DFT results

Crystal; Case; Theory; Remark; ΔE_rxn for the ligand-uptake step [eV]
fluorinated wurtzite ZnO(10-10), with 11.9 F per nm²; reaction Zn* + F* + Sn(acac)2(g) → Zn(acac)* + SnF(acac)(g) at a top Zn atom (originally bonded to 4 F and 1 O), 1.34 nm² cell; RPBE//r²SCAN+rVV10; "not checked against measurements; the surface is metastable, as it has a lower form"; 0.23
fluorinated bixbyite In2O3(111), F areal density 3.4 × 10¹⁴ cm⁻²; reaction In(C2H5)* + F* + C2H6(g) → In(C2H5)2* + HF(g) at a top In atom (originally bonded to 3 O and 3 F), 1.78 nm^2 surface supercell; r²SCAN+rVV10; "not checked against measurements; a state may be metastable"; 3.49
beta-ZrF4 (-111); reaction Zr* + F* + CH3OH(g) → Zr(OCH3)* + HF(g) at a top Zr atom (originally bonded to 6 F), 1.80 nm^2 surface supercell; HSE06-D3(BJ)//r²SCAN+rVV10; not checked against measurements; 0.05
NiCl2(10-14) facet; reaction Ni* + NMe3(g) → Ni(NMe3)* at a top Ni atom (originally bonded to 5 Cl), 1.44 nm^2 surface supercell; HSE06-D3(BJ)//r²SCAN+rVV10; not checked against measurements; -1.17
HfO2(-111) (monoclinic, chlorinated surface, 9.2 Cl/nm²); reaction HfH2* + Cl* + H2(g) → HfH3* + HCl(g) at a top Hf atom (originally bonded to 4 O and 3 Cl), 1.31 nm^2 surface supercell; rev-vdW-DF2//r²SCAN+rVV10; "not checked against measurements; includes the strain of a crowded layer; may include a rearrangement of the surface"; 0.35
fluorinated monoclinic ZrO2(-111), with 18.0 F per nm²; reaction Zr(C2H5)2* + F* + C2H6(g) → Zr(C2H5)3* + HF(g) at a top Zr atom (originally bonded to already come out onto the surface, 6.4 Å from its site, and has 6 F), in a rebuilt form of the surface, 1.33 nm² cell; rev-vdW-DF2//r²SCAN+rVV10; "not checked against measurements; includes a rearrangement of the surface; the surface has many rebuilt forms, and lower ones may exist; the surface is metastable, as it has a lower form"; 2.64
HfF4(100) with one added HfF4 unit; reaction Hf(py)* + pyridine(g) → Hf(py)2* (py = pyridine) at the added Hf atom (originally bonded to 6 F), 1.52 nm² cell; RPBE//r²SCAN+rVV10; not checked against measurements; -0.59
5-coordinate surface site on α-AlF3(01-12); reaction Al(CO)* + CO(g) → Al(CO)2* at a top Al atom (originally bonded to 5 F), 1.92 nm^2 surface supercell; r²SCAN+rVV10; "not checked against measurements; a state may be metastable"; 1.69
LaCl3(10-10); reaction La* + CO(g) → La(CO)* at a top La atom (originally bonded to 8 Cl), 1.96 nm² cell; rev-vdW-DF2//r²SCAN+rVV10; not checked against measurements; -0.47
bare amorphous Al2O3; reaction Al* + Hacac(g) → Al(acac)* + H* (on O) at a top Al atom (originally bonded to 3 O), 1.11 nm² cell; ωB97M-V//r²SCAN+rVV10; "not checked against measurements; one patch of a glass that a learned potential made"; -3.22
ScF3(100) at its fivefold site; reaction Sc* + F* + C2H6(g) → Sc(C2H5)* + HF(g) at a top Sc atom (originally bonded to 5 F), 1.62 nm^2 surface supercell; r²SCAN+rVV10; not checked against measurements; 2.96
clean Y2O3(111), bixbyite (D5_3) structure; reaction YCl3* + NH3(g) → YCl3(NH3)* at a top Y atom (originally bonded to 5 O), 1.94 nm^2 surface supercell; r²SCAN+rVV10; "not checked against measurements; a state may be metastable"; -0.01
amorphous AlOF (a-AlOF); reaction Al(OCH3)* + F* + Si(CH3)3(OCH3)(g) → Al(OCH3)2* + SiF(CH3)3(g) at a top Al atom (originally bonded to 4 F and 2 O), for a reconstructed variant of the surface, lateral cell area 1.39 nm²; RPBE//r²SCAN+rVV10; "not checked against measurements; one site of one small amorphous model"; -0.44
ZnF2(110) facet; reaction Zn* + F* + CH3OH(g) → Zn(OCH3)* + HF(g) at a top Zn atom (originally bonded to 5 F), 1.65 nm^2 surface supercell; ωB97M-V//r²SCAN+rVV10; not checked against measurements; 0.00
amorphous HfF4 (a-HfF4); reaction Hf(acac)* + F* + Sn(acac)2(g) → Hf(acac)2* + SnF(acac)(g) at a top Hf atom (originally bonded to 6 F), 1.39 nm^2 surface supercell; rev-vdW-DF2//r²SCAN+rVV10; "not checked against measurements; a state may be metastable; one site of one small amorphous model"; -0.34
GaF3(01-12) at its fivefold site; reaction Ga(CH3)* + F* + Al(CH3)3(g) → Ga(CH3)2* + AlF(CH3)2(g) at a top Ga atom (originally bonded to 5 F), 2.01 nm² cell; ωB97M-V//r²SCAN+rVV10; "not checked against measurements; a state may be metastable"; -0.22